formula; symmetry; functional; remark; energy of mixing from GeSi2N4 and GeHf2N4 in the P21/m structure [meV/atom]
GeHfSiN₄; P2₁/m; PBE; doubtful: it includes the strain energy of another functional's geometry; 55.53